Compound & Case & Method & Remark & Result \\
\hline
reaction Al(N(CH3)2)(Cp)* → Al(N(CH3)2)* + (Cp)* on Al/Cu-terminated η2-CuAl(001) (axes b < c < a) & - & optB88-vdW//rev-vdW-DF2 & this method puts whole depositions too far uphill & surface reaction energy ΔE, each adsorbate in its own cell -0.14 eV \\
decomposition of surface-bound CH into carbon and H adatoms on Rh(100) & - & optB88-vdW//rev-vdW-DF2 & not checked against measurements & surface reaction energy ΔE, each adsorbate in its own cell -0.14 eV \\
the reaction CH3OH* → CH3* + OH* on Mo(110) precovered with 7.1 CO per nm² & 1.12 nm² cell & rev-vdW-DF2 & not checked against measurements & surface reaction energy ΔE, each adsorbate in its own cell -1.35 eV \\
hydroxylated (101) face of α-cristobalite (SiO2) bearing 4.9 Q³ silanols per nm² & etch step (*O)SiCl3 + HCl(g) + H2O(g) → *OH + H2O(g) + SiCl4(g) (HCl breaking the last Si-O back bond, with H2O as the proton's relay; once the site has reacted with 2 HCl), 1.63 nm² surface cell & HSE06-D3(BJ)//r2SCAN+rVV10 & not checked against measurements & reaction energy from separated reactants to separated products 0.61 eV; reaction energy from separated reactants to separated products at the most favorable site found 0.52 eV; adsorbed product complex energy with respect to the isolated reactants -0.53 eV; energy required to desorb both gaseous products 1.14 eV \\
otherwise clean GaAs(110) & reaction AsH2* + H* → AsH* + H2(g) (elimination from an adsorbed fragment; the group's H leaves with the other site's H, and its As atom bonds to that site) at two bonded surface atoms (Ga-AsH2 and As-H), 1.35 nm² cell & r2SCAN+rVV10 & not checked against measurements & E_rxn to fully separated products 0.65 eV \\
the reaction cyclo[C(CH3)CH(O)CHCHCH]* → cyclo[C(CH3)CH(O)CHCCH]* + H* on Ir(100) & - & r2SCAN+rVV10//rev-vdW-DF2 & not checked against measurements & surface reaction energy ΔE, each adsorbate in its own cell 0.20 eV \\
reaction Si2H6* + F* → SiH3SiH2* + HF* on Si-terminated IrSi(011) (axes b < a < c) precovered with 5.1 F per nm² & surface cell area 1.57 nm² & r2SCAN+rVV10//rev-vdW-DF2 & not checked against measurements; an adsorbed state may be short-lived; it may split as it lands; the surface itself rearranges; the layer rearranges into a higher form than its reference, and a lower one may exist; a bond is so stretched that an adsorbate may be little more than its pieces & surface reaction energy ΔE, each adsorbate in its own cell -1.84 eV \\
Si(100)-(2×1), with one H on each dimer atom & reaction Si-H* + Mn(EtCp)2 → Si-Mn(EtCp)* + EtCpH (ligand exchange on a hydrogen-ended surface), 1.18 nm² cell & r2SCAN+rVV10 & not checked against measurements; the gas's spin state is unsure; the path was followed in a higher electronic state & product-complex energy relative to the separated reactants (products adsorbed, not yet desorbed) -0.87 eV \\